First-principles data

At the PET-OMat-S (machine-learned potential) level, Sc2ZrNiCu2Al3 in Amm2 shows a bulk modulus of 104 GPa.

At the r²SCAN+D3(BJ) level, substitutional phosphorus on the tellurium site (PTe) (site 3 of 7) in Cd7ZnSeTe7 in Cm (1-in-21 replacement) (remark: doubtful: it includes the strain energy of another functional's geometry) shows a substitution energy of 1.64 eV.

At the r²SCAN level, substitutional sulfur on the arsenic site (SAs) in Sr5As3H in P6_3/mcm (1-in-12 replacement) shows a substitution energy of -0.23 eV.

At the LDA level, the neutral phosphorus self-interstitial (P(i)) in Ga4Al4N7P in Cm (32-site supercell, all Δμ = 0 relative to the elemental phases) (remark: doubtful: it includes the strain energy of another functional's geometry) shows a formation energy of 4.42 eV.

At the HSE06 level, the (0001) surface plane of Ni3Au2In2 in R-3m (6.7 Å thick layer) shows a calculated band gap of 0.00 eV.

According to TASK, Rb2TcCl2Br4 in I4/mmm has a density of states within about 0.2 eV of the Fermi level of 1.481 states/eV per atom.

At the MACE-MPA-0 (machine-learned potential) level, a neutral Co vacancy (next to 6 Co, 3 Ni and 3 Pd) in Co3PdNi2 in P-6m2 (54-atom cell, from the pure elements) shows a formation energy of 1.37 eV.

At the HSE06@PBE level, the (11-20) surface of hexagonal La2O2S in P-3m1 (4.0 Å film) shows an ionization energy of 5.28 eV.

According to MACE-MPA-0 (machine-learned potential), the (1 0 0) surface plane of LaCuCoP2 in I-4m2 (7.9 Å thick layer) has a surface energy of 1.06 J/m².

According to optB88-vdW, a neutral missing palladium atom (VPd) in Pd4Zn2SnGe in P4/mmm (32-site supercell, all Δμ = 0 relative to the elemental phases) (remark: doubtful: it includes the strain energy of another functional's geometry) has a formation energy of 0.46 eV.

According to r²SCAN, Mn substituting for W (6-fold site) in Zr3W3Al2C4 in P-3m1 (1 in 12) has a lattice constant a of 3.148 Å, a lattice constant c of 19.19 Å, a mean distance from the doped site to its 6 nearest neighbours of 2.156 Å and a change in volume per atom of -0.125 %.

At the r²SCAN+SOC level, a 2D sheet of TaWS2Se2 (remark: doubtful) shows a work function of 5.87 eV.

According to BLYP, the (0 1 0) surface plane of Sn4OF6 in P2_12_12_1 (10.7 Å thick layer) has an ionization energy of 5.51 eV.

According to r²SCAN+rVV10, the (1 1 0) surface plane of BaSr2CrF8 in P-1 (3.5 Å thick layer) has a surface energy of 0.46 J/m².

According to r²SCAN+rVV10, Fe substituting for W in SrWO4 in C2/c (1 in 4) has a net spin moment of the cell of 2 μB and a largest spin moment on one atom of 1.356 μB.

At the BEEF-vdW level, a neutral missing indium atom (VIn) (10-fold site) in Au2AgIn2 in Pmmn (30-atom supercell) shows a density of states within about 0.4 eV of the Fermi level of 0.341 states/eV per atom.